Computed values

[PBE] Au3 O2 Tl1 (P-3m1, No. 164): average electron effective mass = 0.46 mₑ
[PBEsol] Sb1 Sc1 Se1 Te2, 2D sheet, +2% in-plane biaxial strain: average electron effective mass = 0.24 mₑ
[r2SCAN] layered lithium niobite, +3% biaxial strain parallel to (0001), zero out-of-plane strain (remark: doubtful): average electron effective mass = 0.73 mₑ
[GFN1-xTB (tight binding)] ordered Hf0.25Ti0.75O2 (C222, No. 21), at 12 GPa (remark: doubtful): average electron effective mass = 0.98 mₑ
[PBE] Br3 Cs3 H3 Lu1 (R3m, No. 160), at 1 GPa: average electron effective mass = 1.73 mₑ
[PBEsol] ordered Sr0.5Ca0.5ZrO3 (Imm2, No. 44): average electron effective mass = 0.71 mₑ
[PBEsol] As1 Au3 Cl1 Cs1 (P3m1, No. 156): average electron effective mass = 0.18 mₑ
[PBEsol] Al2 Ga1 N6 Sc3 (Cm, No. 8): average electron effective mass = 1.05 mₑ
[PBEsol] ordered Na0.5Li0.5Se (P-3m1, No. 164) (remark: doubtful: the gap is so narrow that the bands may be inverted): average electron effective mass = 0.19 mₑ
[r2SCAN] cubic CaZrO3 (Pm-3m): average electron effective mass = 0.53 mₑ
[optB88-vdW] CaPbTe2 (P4/mmm), +1.6% biaxial strain in the (001) plane: average electron effective mass = 0.15 mₑ
[r2SCAN] ordered CuGa0.5Al0.5O2 (P-3m1, No. 164): average electron effective mass = 0.56 mₑ
[PBE] ordered In0.25Ga0.75P (R3m, No. 160), +2.4% (11-20) biaxial strain: average electron effective mass = 0.08 mₑ
[PBEsol] O5 Sb1 Ta1 (I4mm, No. 107), at 4 GPa (remark: doubtful): average electron effective mass = 1.19 mₑ
[PBE] Al2PAs (Cm), -1.6% biaxial strain in the (001) plane (remark: doubtful): average electron effective mass = 0.32 mₑ
[LAK] Pd3 Rb2 Se4 (Fddd, No. 70): average electron effective mass = 0.81 mₑ